Computed values

tetragonal Ir4CoAl5 (P4/mmm, #123), (110) face, film thickness 8.4 Å / BEEF-vdW / magnetic moment 0.0 μB per atom
monoclinic Hf2PdSi2 (C2/m, #12) / r²SCAN / calculated band gap 0.0 eV
Zr5Sn3S (P63/mcm) / HSE / density of states within about 0.4 eV of the Fermi level 0.370 states/eV per atom
Cs2LiCrBr6 (P-3m1), (11-20) surface, 11.2 Å film / r²SCAN / largest spin moment on one atom 3.038 μB